When Mg14 V1 Zn1 (P-6m2) is calculated with r2SCAN meta-GGA, the elastic shear modulus is 28.1 GPa, the tensile modulus is 69.3 GPa, the Poisson coefficient is 0.24, the density is 2.22 g cm⁻³, the incompressibility K is 43.8 GPa and the universal anisotropy index A^U is 0.10.
When As1 Ge1 Se2 Th4 (P2/m) is calculated with r2SCAN+rVV10, the D(EF) with spin-orbit interaction is 0.63 per eV per atom.
When Cu2 In1 Tm2 (P4/mbm) is calculated with r2SCAN meta-GGA, the absorption cross section per unit volume of a small sphere in water from 400 to 700 nm is 21 μm²/μm³ and the absorption cross section per unit volume of a small sphere in water from 700 to 1350 nm is 5.1 μm²/μm³.
When Ba1 Br6 Na1 Sc1 (P-31c) is calculated with r2SCAN+rVV10, the Vzz(Br) is 12.8 ×10²¹ V/m², the quadrupole asymmetry parameter for bromine is 0.44, the Br NQCC (absolute value) is 95.2 MHz and the Br NQR frequency ν_NQR (highest line) is 49.1 MHz.
When Ba2 Sr1 Te3 (P-3m1) is calculated with HSE06 hybrid DFT, the calculated minimum direct band gap is 2.84 eV, the calculated energy gap including spin-orbit interaction is 2.01 eV and the calculated smallest direct gap including spin–orbit coupling (SOC) is 2.56 eV.
We ran r2SCAN meta-GGA on Sc6PtP2S3 (C2/m) and found that its S 3p PDOS per atom integrated over occupied states is 4.8 and its sulfur 3p band centre (filled states only, Fermi level at zero) is -5.07 eV.
When Cr1 F7 La1 (P2_1/c) is calculated with r2SCAN+U, the elastic stiffness constant C44 is 47.8 GPa, the elastic stiffness constant C55 is 32.7 GPa, the elastic stiffness constant C66 is 28.0 GPa, the elastic stiffness constant C15 is 16.7 GPa, the elastic stiffness constant C25 is -11.6 GPa and the elastic stiffness constant C35 is 4.5 GPa.
When Br6 Hg2 K1 Li1 (R-3) is calculated with r2SCAN+rVV10, the me* in the ab plane is 0.45 m_0 and the conduction-band effective mass along c is 0.84 m_0.
We ran r2SCAN+rVV10 on NaLiY2Te4 (P2/m) and found that its electron effective mass m* is 0.46 m_0.
We ran r2SCAN meta-GGA on Co1 Fe1 Hf2 (P4/mmm) and found that its unscreened plasma energy of the conduction electrons is 4.81 eV, its minimum Drude plasma frequency over polarization directions is 4.66 eV, its first (lowest) plasmon energy is 18.68 eV, its fraction of incident sunlight absorbed by an opaque specimen is 49 %, its fraction of daylight transmitted by a 10-nm-thick film is 23 % and its bandwidth of hyperbolic dispersion is 0.00 eV.
We ran r2SCAN+U on TlCoGaF6 (C2) and found that its Co spin moment magnitude (with SOC) is 2.65 μB and its total spin magnetic moment with spin-orbit coupling is 3.00 μB per formula unit.
We ran r2SCAN+SOC on B6 Ga1 O12 P1 Zn3 (R3m) and found that its r²SCAN energy gap with spin-orbit interaction is 4.80 eV.
When Au1 Cu1 Sb2 (Amm2) is calculated with r2SCAN meta-GGA, the bulk elastic modulus is 67 GPa.
When Co1 Ru1 Si2 Y1 (I-4m2) is calculated with r2SCAN meta-GGA, the elastic shear modulus is 99.9 GPa, the tensile modulus is 248 GPa, the Poisson coefficient is 0.24, the density is 6.52 g cm⁻³, the incompressibility K is 158 GPa and the universal anisotropy index A^U is 0.12.
We ran r2SCAN meta-GGA on Cu3TiS4 (P-43m) and found that its N_3d(EF) of Cu in states/(eV·Cu atom) is 1.01, its N_3d(EF) of Ti in states/(eV·Ti atom) is 0.52 and its N_3p(EF) of S in states/(eV·S atom) is 0.81.
We ran r2SCAN meta-GGA on Al4 Cu1 Pt3 Y2 (P-4m2) and found that its Vzz(Y) is 4.73 ×10²¹ V/m², its quadrupole asymmetry parameter for yttrium is 0.15, its Vzz(Cu) is 1.37 ×10²¹ V/m², its quadrupole asymmetry parameter for copper is 0.00, its Cu NQCC (absolute value) is 7.27 MHz and its Cu NQR frequency ν_NQR (highest line) is 3.64 MHz.